Calculations on MgZrZn intermetallic [P4/nmm] with BEEF-vdW yield an elastic constant C44 of 55.43 GPa.
With MACE-MPA-0 (machine-learned potential), we obtain for IrCu2Al3 intermetallic [P-3m1] an elastic constant C44 of 39.21 GPa, a Poisson's ratio (Voigt–Reuss–Hill average) of 0.372, a polycrystalline P-wave velocity of 5.272 km/s, a v_t (polycrystal) of 2.377 km/s and a Debye temperature from elastic constants of 336.4 K.
With EAM (force field), we obtain for CoAu2Pd intermetallic [P4/mmm] an elastic constant C44 of 68.50 GPa, a Poisson's ratio (Voigt–Reuss–Hill average) of 0.386, a polycrystalline P-wave velocity of 3.946 km/s, a v_t (polycrystal) of 1.700 km/s and a Debye temperature from elastic constants of 232.4 K.
With PET-OMAD-S (machine-learned potential), we obtain for Ta4AlGe [I422] an elastic constant C44 of 112.2 GPa, a Poisson's ratio (Voigt–Reuss–Hill average) of 0.286, a polycrystalline P-wave velocity of 4.729 km/s, a v_t (polycrystal) of 2.587 km/s and a Debye temperature from elastic constants of 336.7 K.
With PET-OMat-S (machine-learned potential), we obtain for VMoNi12In2 intermetallic [I4/mmm] an elastic constant C44 of 96.23 GPa, a Poisson's ratio (Voigt–Reuss–Hill average) of 0.307, a polycrystalline P-wave velocity of 5.588 km/s, a v_t (polycrystal) of 2.947 km/s and a Debye temperature from elastic constants of 425.9 K.
With HSE, we obtain for MoCu3Te4 [P-43m] an elastic constant C44 of 16.04 GPa.
With MACE-MPA-0 (machine-learned potential), we obtain for LaPd3Ni2 intermetallic [P6/mmm] an elastic constant C44 of 55.65 GPa, a Poisson's ratio (Voigt–Reuss–Hill average) of 0.313, a polycrystalline P-wave velocity of 4.513 km/s, a v_t (polycrystal) of 2.355 km/s and a Debye temperature from elastic constants of 303.1 K.
Calculations on MnRh5Ag2 intermetallic [I4/mmm] with MACE-MPA-0 (machine-learned potential) (remark: not the ground state) yield an elastic constant C44 of 80.09 GPa, a Poisson's ratio (Voigt–Reuss–Hill average) of 0.311, a polycrystalline P-wave velocity of 4.812 km/s, a v_t (polycrystal) of 2.523 km/s and a Debye temperature from elastic constants of 340.9 K.
With PET-OMat-S (machine-learned potential), we obtain for Sn2Si5 (tin silicide) [R3m] an elastic constant C44 of 36.61 GPa, a Poisson's ratio (Voigt–Reuss–Hill average) of 0.239, a H_V (empirical estimate) of 6.151 GPa, a polycrystalline P-wave velocity of 5.697 km/s, a v_t (polycrystal) of 3.335 km/s and a Debye temperature from elastic constants of 379.2 K.
With PET-MAD-S 1.6 (machine-learned potential), we obtain for BaIrSn intermetallic [P4/nmm] an elastic constant C44 of 22.26 GPa, a Poisson's ratio (Voigt–Reuss–Hill average) of 0.249, a polycrystalline P-wave velocity of 2.713 km/s, a v_t (polycrystal) of 1.568 km/s and a Debye temperature from elastic constants of 169.4 K.
With MACE-MPA-0 (machine-learned potential), we obtain for Ni2CoAl3 [P4/mmm] (on the lattice of Pt2CoAl3) an elastic constant C44 of 61.62 GPa, a Poisson's ratio (Voigt–Reuss–Hill average) of 0.258, a polycrystalline P-wave velocity of 5.320 km/s, a v_t (polycrystal) of 3.039 km/s and a Debye temperature from elastic constants of 421.7 K.
With MACE-MPA-0 (machine-learned potential), we obtain for TaSiNi12Ga2 [I4/mmm] an elastic constant C44 of 121.9 GPa, a Poisson's ratio (Voigt–Reuss–Hill average) of 0.309, a polycrystalline P-wave velocity of 5.655 km/s, a v_t (polycrystal) of 2.972 km/s and a Debye temperature from elastic constants of 437.9 K.
Calculations on Sr6CSCl6 [P4/mmm] with SevenNet-0 (machine-learned potential) yield an elastic constant C44 of 12.23 GPa, a Poisson's ratio (Voigt–Reuss–Hill average) of 0.288, a polycrystalline P-wave velocity of 4.527 km/s, a v_t (polycrystal) of 2.470 km/s and a Debye temperature from elastic constants of 265.1 K.
Calculations on Ba2LuWO6 (barium lutetium tungsten oxide) [P4/mmm] with MACE-MPA-0 (machine-learned potential) yield an elastic constant C44 of 60.85 GPa, a Poisson's ratio (Voigt–Reuss–Hill average) of 0.267, a polycrystalline P-wave velocity of 5.286 km/s, a v_t (polycrystal) of 2.981 km/s and a Debye temperature from elastic constants of 398.8 K.
With HSE, we obtain for MgScRhPt intermetallic [F-43m] an elastic constant C44 of 74.56 GPa, a Poisson's ratio (Voigt–Reuss–Hill average) of 0.363, a polycrystalline P-wave velocity of 4.574 km/s, a v_t (polycrystal) of 2.121 km/s and a Debye temperature from elastic constants of 282.6 K.
Calculations on NiAuPd3In intermetallic [P-6m2] with PET-OMat-S (machine-learned potential) yield an elastic constant C44 of 10.52 GPa and a Poisson's ratio (Voigt–Reuss–Hill average) of 0.403.